First-principles data

Formula & Symmetry & Case & Theory & Ionization energy [eV] & experiment \\
\hline
Fe5B12N12Se5 & P-1 & (001) surface & r2SCAN meta-GGA & 4.7 & - \\
AlPS4 & I222 & (011) surface & r²SCAN+rVV10 & 6.5 & - \\
CaSiN2 & Cmce & (010) surface & r2SCAN meta-GGA & 2.2 & - \\
cubic cesium antimonide & - & (111) face & r²SCAN+rVV10 & 1.7 & Cs3Sb (phase not stated): ionisation energy = 2 eV (sum of gap and electron affinity) \\
orthorhombic CdCr$_3$S$_4$ & Pmn2$_1$, #31 & (010) face & r2SCAN meta-GGA & 4.6 & - \\
Ge2V3S6 & R-3 & (10-11) surface & r2SCAN meta-GGA & 4.9 & - \\
orthorhombic Ag$_3$VO$_4$ (silver orthovanadate) & Pmn2$_1$, #31 & (010) face & r2SCAN meta-GGA & 5.7 & - \\
chalcopyrite ZnSiP2 & I-42d & (110) surface & r2SCAN meta-GGA & 5.8 & - \\
orthorhombic Li$_2$AgVO$_4$ & Pmn2$_1$, #31 & (010) face & r2SCAN meta-GGA & 5.3 & - \\
Ba3Mn2Cu4As2Te4 & I4/mmm & (109) surface & r²SCAN+rVV10 & 3.6 & - \\
triclinic Zr$_2$TiO$_6$ & P$\bar{1}$, #2 & ($\bar{1}$11) face & r2SCAN meta-GGA & 7.5 & - \\
NaCaP & P4/nmm & (110) surface & r2SCAN meta-GGA & 3.1 & - \\
KYO2 & R-3m & (10-14) surface & r²SCAN+rVV10 & 4.1 & - \\
orthorhombic Ga$_2$IrO$_6$ & P2$_1$2$_1$2, #18 & (001) face & r2SCAN meta-GGA & 6.2 & - \\
monoclinic Cu$_4$Ti$_3$O$_8$ & P2/m, #10 & (12$\bar{1}$) face & r2SCAN meta-GGA & 5.4 & - \\
cubic Sr$_4$Bi$_6$O$_{19}$ & I23, #197 & (110) face & r²SCAN+rVV10 & 4.8 & - \\
trigonal Sr$_3$Ca$_3$Al$_4$Te$_2$O$_{18}$ & P321, #150 & (10$\bar{1}$0) face & r2SCAN meta-GGA & 6.3 & - \\
shcherbinaite (vanadium pentoxide) & - & (001) face & r²SCAN+rVV10 & 9.0 & - \\
LaTcO2N & Pnma & (112) surface & r2SCAN meta-GGA & 4.0 & - \\
KTlBiF6 & P21/c & (100) surface & r2SCAN meta-GGA & 6.7 & - \\
orthorhombic Lu$_3$CuO$_6$ & Ibca, #73 & (111) face & r²SCAN+U & 6.1 & - \\
trigonal CsTl$_3$Cd$_6$Te$_8$ & P$\bar{3}$m1, #164 & (02$\bar{2}$1) face & r²SCAN+rVV10 & 4.6 & - \\
monoclinic ThVO$_3$N & C2/m, #12 & (010) face & r2SCAN meta-GGA & 6.2 & - \\
tetragonal BeCN$_2$ & I$\bar{4}$m2, #119 & (100) face & r2SCAN meta-GGA & 6.3 & - \\